Task: estimate the PBEsol result for Li2WO4 (P-1) (window: 700 1400) (remark: with a line 82% as strong at 834 cm⁻¹).
Answer: position of the strongest Raman peak between 700 and 1400 cm⁻¹ 748 1/cm

Task: estimate the r²SCAN+rVV10 result for TiO(SeO₄) (P2₁/c) (window: 700 1400).
Answer: position of the strongest Raman peak between 700 and 1400 cm⁻¹ 707 1/cm, Raman scattering efficiency of the strongest peak in the 700–1400 cm⁻¹ range 3828.2 10⁻⁹ per cm and steradian, differential Raman cross-section per unit volume summed over all non-LO lines between 700 and 1400 cm⁻¹ 4517.5 10⁻⁹ per cm and steradian, integrated intensity of the strongest Raman peak between 700 and 1400 cm⁻¹ relative to the whole spectrum 62 % and frequency of the highest optical mode at q = 0 neglecting LO–TO splitting 1005 1/cm